Calculated properties

Crystal & System & Method & Remark & ω$_{harm}$ [1/cm] \\
\hline
amorphous SiO$_{2}$ with 4.1 OH/nm² & band of the O-H stretch of hydrogen-bonded OH bonded to Si (the higher in wavenumber of 2 such; one mode per cell) at the reacting site before the step O-H* + Si(nPr)(OMe)3 → O-Si(OMe)3* + C3H8, computational cell 1.5 nm² in area & rev-vdW-DF2 & such values missed their lab check in r2SCAN+rVV10; one small patch, and a learned potential made the glass & 3445 \\